Computed values

1. low-density a-InGaZnO4 model with ρ = 4.75 g·cm⁻³, Ga atom (bonded to 4 O; 2.81 Å from the defect) at interstitial H (charge -1; as H on metal; nearest metals Ga at 1.6 Å, Ga at 2.0 Å, Ga at 2.8 Å, Zn at 3.3 Å and In at 3.4 Å): LAK on r²SCAN geometries (remark: such values missed their lab check; a learned potential made the glass; usually not the lowest form at this charge) ⁷¹Ga quadrupole coupling constant (C_Q) -19.0 MHz